Simulation summary

Calculations on the Ruddlesden-Popper phase Sr2TiO4 with 1 La-for-Sr and 1 Na-for-Sr substitutions per 4 formula units (most stable ordering identified (Cm), optimized at zero stress) with DD-PBE0 on r²SCAN+rVV10 geometries (remark: not checked against measurements) yield a calculated band gap of 3.86 eV.